{"compound": "BH3 adsorbed on Ru(0001) precovered with 5.9 Cl per nm²", "system": "1.02 nm² cell", "method": "rev-vdW-DF2", "remark": "this method missed its lab check on clean surfaces", "E_ads (negative if bound) [eV]": -2.22, "change in adsorbate binding energy from the clean surface (positive = weakened, negative = strengthened) [eV]": 0.79}
{"compound": "N₂H₄ on the (110) surface of molybdenum precovered with 6.2 bromine atoms per nm²", "system": "A = 1.12 nm²", "method": "optB88-vdW//rev-vdW-DF2", "remark": "the same calculation in rev-vdW-DF2 missed its lab check on clean surfaces", "E_ads (negative if bound) [eV]": -1.55, "change in adsorbate binding energy from the clean surface (positive = weakened, negative = strengthened) [eV]": 0.17}
{"compound": "RhI₃ adsorbed on the Rh(111) surface", "method": "optB88-vdW//rev-vdW-DF2", "remark": "the same calculation in rev-vdW-DF2 missed its lab check", "E_ads (negative if bound) [eV]": -6.37, "formation energy w.r.t. Rh(s) + HI(g) + H₂(g) [eV]": -5.48}
{"compound": "adsorption of MoO₂Cl₂ on fluorinated anatase TiO₂(101) bearing 5.2 terminal and 5.2 bridging F per nm²", "system": "adsorbed as the whole molecule, 0.86 per square nanometre", "method": "HSE06-D3//r2SCAN+rVV10", "remark": "not checked against measurements; at best metastable, as a reacted form is lower in r2SCAN+rVV10", "adsorption energy E_ads (negative = exothermic) [eV]": -0.58}
{"compound": "SiMe3(NEt2) adsorbed on bare W(110)", "system": "adsorbed as the whole molecule, 0.88 per square nanometre", "method": "vdW-DF2", "remark": "the same calculation in r2SCAN+rVV10 missed its lab check", "adsorption energy E_ads (negative = exothermic) [eV]": -0.57}
{"compound": "trisilylamine adsorbed on AlN(0001), with NH2 on three in four of the top Al atoms and NH3 on the rest", "system": "adsorbed as the whole molecule, 1.00 per square nanometre", "method": "r2SCAN+rVV10", "remark": "not checked against measurements; the slab has an unscreened polarization field", "adsorption energy E_ads (negative = exothermic) [eV]": -0.51}
{"compound": "atomic F adsorbed on Ir(111) precovered with 3.9 CO per nm²", "system": "1.03 nm² cell", "method": "optB88-vdW//rev-vdW-DF2", "remark": "the same calculation in rev-vdW-DF2 missed its lab check on clean surfaces", "E_ads (negative if bound) [eV]": -3.62, "change in adsorbate binding energy from the clean surface (positive = weakened, negative = strengthened) [eV]": -0.01}
{"compound": "butanal adsorbed on amorphous HfO2 with 6.7 OH per nm²", "system": "coverage 0.84 per nm², intact", "method": "RPBE-D3//r2SCAN+rVV10", "remark": "not checked against measurements; one small patch, and a learned potential made the glass; a bond of the surface opens", "adsorption energy E_ads (negative = exothermic) [eV]": -0.80}
{"compound": "GaEt3 adsorbed on hydroxylated hexagonal La2O3(0001), with 10.0 OH per nm²", "system": "coverage 0.83 per nm², intact", "method": "ωB97M-V//r2SCAN+rVV10", "remark": "not checked against measurements; one of several forms of this termination; the surface is metastable, as it has a lower form", "adsorption energy E_ads (negative = exothermic) [eV]": -1.75}
{"compound": "TiCl₄ on Si₀.₅Ge₀.₅(100)-(2×1):Cl, one Cl on every dimer atom", "system": "adsorbed as the whole molecule, 0.82 per square nanometre", "method": "HSE06-D3//r2SCAN+rVV10", "remark": "not checked against measurements; one random arrangement of the alloy", "adsorption energy E_ads (negative = exothermic) [eV]": -0.41}
{"compound": "GaEt3 adsorbed on bare β-Ga2O3(010)", "system": "adsorbed as the whole molecule, 0.73 per square nanometre", "method": "HSE06-D3//r2SCAN+rVV10", "remark": "not checked against measurements; the surface is metastable, as it has a lower form; at best metastable, as a reacted form is lower in r2SCAN+rVV10", "adsorption energy E_ads (negative = exothermic) [eV]": -2.20}
{"compound": "atomic F adsorbed on Al-terminated RuAl(100) precovered with 16.7 F per nm²", "system": "A = 1.07 nm²", "method": "RPBE//rev-vdW-DF2", "remark": "the same calculation in rev-vdW-DF2 missed its lab check on clean surfaces; the surface itself rearranges; the search may have missed a lower arrangement of the layer", "E_ads (negative if bound) [eV]": -3.74, "change in adsorbate binding energy from the clean surface (positive = weakened, negative = strengthened) [eV]": 1.82}
{"compound": "Ta(NtBu)(NEt2)3 adsorbed on bare MgO(100)", "system": "adsorbed as the whole molecule, 0.57 per square nanometre", "method": "ωB97M-V//r2SCAN+rVV10", "remark": "not checked against measurements", "adsorption energy E_ads (negative = exothermic) [eV]": -1.26}
{"compound": "EtI adsorbed on amorphous Si2N2O with 1.7 NH2, 3.4 OH and 3.4 NH per nm²", "system": "coverage 0.85 per nm², intact", "method": "r2SCAN+rVV10", "remark": "not checked against measurements; one small patch, and a learned potential made the glass; the surface is metastable, as it has a lower form", "adsorption energy E_ads (negative = exothermic) [eV]": -0.53}
{"compound": "Al(EtCp)Cl2 adsorbed on Al/Ni-terminated NiAl(110)", "method": "optB88-vdW//rev-vdW-DF2", "remark": "the same calculation in rev-vdW-DF2 missed its lab check", "E_ads (negative if bound) [eV]": -1.85, "formation energy relative to Al(s), CH₄(g), HCl(g) and H₂(g) [eV]": 2.63}
{"compound": "atomic O adsorbed on dried amorphous SiO2, with strained, exposed Si and 1.4 free OH per nm²", "system": "coverage of 0.69 nm⁻²", "method": "rev-vdW-DF2//r2SCAN+rVV10", "remark": "the same calculation in r2SCAN+rVV10 missed its lab check; one small patch, and a learned potential made the glass; the surface is metastable, as it has a lower form; a bond of the surface opens", "adsorption energy E_ads (negative = exothermic) [eV]": -2.77, "adsorption energy per half O₂ molecule consumed, free O₂ as reference [eV]": 0.31}
{"compound": "NO adsorbate on a free graphene layer", "system": "adsorbed as the whole molecule, 0.77 per square nanometre", "method": "r2SCAN+rVV10", "remark": "not checked against measurements", "adsorption energy E_ads (negative = exothermic) [eV]": -0.16}
{"compound": "atomic H adsorbed on a free monolayer of MoS2, with one top S in 16 missing", "system": "coverage of 0.72 nm⁻²", "method": "r2SCAN+rVV10", "remark": "not checked against measurements", "adsorption energy E_ads (negative = exothermic) [eV]": -2.70, "adsorption energy per half H₂ molecule consumed, free H₂ as reference [eV]": -0.36}
{"compound": "Ga(iPr)3 adsorbed on hydroxylated α-Al2O3(0001), with 15.3 bridging OH per nm²", "system": "coverage 0.73 per nm², intact", "method": "r2SCAN+rVV10", "remark": "not checked against measurements", "adsorption energy E_ads (negative = exothermic) [eV]": -1.13}
{"compound": "SiH₄ on 1 ML Cl-capped Si(111) (one Cl atop each top Si)", "system": "adsorbed as the whole molecule, 0.87 per square nanometre", "method": "RPA@PBEsol//r2SCAN+rVV10", "remark": "not checked against measurements", "adsorption energy E_ads (negative = exothermic) [eV]": -0.11}
{"compound": "SiH₂Cl₂ on clean TiN(100)", "system": "adsorbed as the whole molecule, 0.86 per square nanometre", "method": "r2SCAN+rVV10", "remark": "this method missed its lab check; at best metastable, as a reacted form is lower in r2SCAN+rVV10", "adsorption energy E_ads (negative = exothermic) [eV]": -1.80}
{"compound": "Al(CH3CH(CH2)CH3)2(hfac) adsorbed on Al-terminated θ-CuAl2(001)", "system": "hfac: hexafluoroacetylacetonate", "method": "RPBE//rev-vdW-DF2", "remark": "the same calculation in rev-vdW-DF2 missed its lab check", "E_ads (negative if bound) [eV]": -0.43, "formation energy relative to Al(s), CH₄(g), H₂O(g), HF(g) and H₂(g) [eV]": 15.80}
{"compound": "Zn(iPr-amd)(C2H5) adsorbed on Cu(111)", "system": "iPr-amd: N,N'-diisopropylacetamidinate", "method": "rev-vdW-DF2", "remark": "this method missed its lab check; some starts fell apart, so it may be short-lived", "E_ads (negative if bound) [eV]": -1.48, "formation energy relative to Zn(s), CH₄(g), NH₃(g) and H₂(g) [eV]": 7.27}
{"compound": "H₂ on a tetragonal MoSi₂(110) surface terminated by both Mo and Si atoms", "method": "rev-vdW-DF2", "remark": "this method missed its lab check", "E_ads (negative if bound) [eV]": -0.61}
{"compound": "Al(NMe2)3 adsorbed on bare Ge(100), with buckled dimers (p(2×2))", "system": "adsorbed as the whole molecule, 0.78 per square nanometre", "method": "RPBE-D3//r2SCAN+rVV10", "remark": "the same calculation in r2SCAN+rVV10 missed its lab check; counts from the monomer, though the vapour can be largely dimers", "adsorption energy E_ads (negative = exothermic) [eV]": -1.98}
{"compound": "Al/Co-terminated CoAl(110) with adsorbed Co(CO)₃(NO)", "method": "RPBE//rev-vdW-DF2", "remark": "the same calculation in rev-vdW-DF2 missed its lab check; some starts fell apart, so it may be short-lived", "E_ads (negative if bound) [eV]": -1.10, "formation energy relative to Co(s), CH₄(g), H₂O(g), NH₃(g) and H₂(g) [eV]": 7.63}
{"compound": "SiClF₃ adsorbed on Ru/Si-terminated CsCl-type RuSi(110)", "method": "optB88-vdW//rev-vdW-DF2", "remark": "the same calculation in rev-vdW-DF2 missed its lab check", "E_ads (negative if bound) [eV]": -0.35, "formation energy relative to HF(g), SiH₄(g), HCl(g) and H₂(g) [eV]": -5.17}
{"compound": "NH₃ on β-Si₃N₄(0001) with 6.0 H atoms bonded to surface Si and 6.0 NH groups per nm²", "system": "adsorbed as the whole molecule, 0.67 per square nanometre", "method": "rev-vdW-DF2//r2SCAN+rVV10", "remark": "not checked against measurements", "adsorption energy E_ads (negative = exothermic) [eV]": -0.33}
{"compound": "CoCp(CO)2 adsorbed on bare Co(0001)", "system": "adsorbed as the whole molecule, 1.19 per square nanometre", "method": "vdW-DF2", "remark": "the same calculation in r2SCAN+rVV10 missed its lab check", "adsorption energy E_ads (negative = exothermic) [eV]": -1.19}
{"compound": "N2H4 adsorbed on 4H-SiC(0001), with one OH on each top Si atom", "system": "coverage 1.02 per nm², intact", "method": "RPBE-D3//r2SCAN+rVV10", "remark": "not checked against measurements; an idealized termination", "adsorption energy E_ads (negative = exothermic) [eV]": -0.51}
{"compound": "N₂* on ScSi(010) (Sc/Si termination, cell with c < a < b)", "method": "rev-vdW-DF2", "remark": "this method missed its lab check", "E_ads (negative if bound) [eV]": -0.76, "formation energy w.r.t. NH₃(g) + H₂(g) [eV]": 0.92}
{"compound": "H₂Se/CoSi₂(111), clean surface, Si-Co-Si trilayer termination", "system": "adsorbed as the whole molecule, 0.91 per square nanometre", "method": "vdW-DF2", "remark": "not checked against measurements; at best metastable, as a reacted form is lower in r2SCAN+rVV10", "adsorption energy E_ads (negative = exothermic) [eV]": -0.20}